corundum (Al₂O₃), C_Al–Hᵢ complex, defect charge of +2; r²SCAN (remark: such values missed their lab check, which had only other elements); initial-state Al 2p core-level shift ΔE_B with respect to the perfect crystal for the atom at 1.7 Å from the defect centre 0.52 eV; initial-state Al 2p core-level shift ΔE_B with respect to the perfect crystal for the atom at 3.6 Å from the defect centre 1.02 eV; initial-state Al 2p core-level shift ΔE_B with respect to the perfect crystal for the atom at 4.6 Å from the defect centre 0.86 eV
Al1 N1, Sn_Al center, defect charge of -1; r²SCAN (remark: such values missed their lab check, which had only other elements); aluminum 2p initial-state chemical shift in binding energy, referenced to the perfect lattice and averaged over the 3 atoms in the lower-valued of 2 distinct sets lying 3.1 Å from the centre of the defect -0.58 eV; mean Al 2p BE shift vs. defect-free bulk in the initial-state approximation (6 atoms 3.1 Å from the defect centre, higher-valued of 2 groups at this distance) -0.36 eV; initial-state Al 2p core-level shift ΔE_B with respect to the perfect crystal for the atom at 3.3 Å from the defect centre -0.50 eV; initial-state Al 2p core-level shift ΔE_B with respect to the perfect crystal for the atom at 4.7 Å from the defect centre -0.58 eV